Calculated properties

## Si, complex formed by interstitial Li and a Pt substitutional, charge -1, spin 1, about Cs symmetry, nucleus: Li with 1 Pt at 2.45 Å and 9 Si at 2.45 to 2.77 Å, part of the defect, 2.45 Å from the atom with the most spin
HSE06 results
remark: the ground state is unsure; sensitive to the k-mesh
isotropic ⁷Li hyperfine coupling a: 2.24 MHz
axial ⁷Li hyperfine coupling b (A∥ = a + 2b): 0.45 MHz
quadrupole coupling eQVzz/h of ⁷Li: 0.17 MHz
net spin on the atom (in its Voronoi cell): 0.037 electrons
net s spin on the atom (in its PAW sphere): 0.001 electrons
net p spin on the atom (in its PAW sphere): 0.003 electrons

## GaN, complex formed by Zn at the Ga position and Li at the Ga position, charge -1, spin 1, about Cs symmetry, nucleus: Li with 4 N at 1.94 to 2.28 Å, part of the defect, 2.28 Å from the atom with the most spin
DD-PBE0 on HSE06 geometries results
isotropic ⁷Li hyperfine coupling a: -2.94 MHz
axial ⁷Li hyperfine coupling b (A∥ = a + 2b): -1.59 MHz
quadrupole coupling eQVzz/h of ⁷Li: 0.34 MHz
net spin on the atom (in its Voronoi cell): 0.063 electrons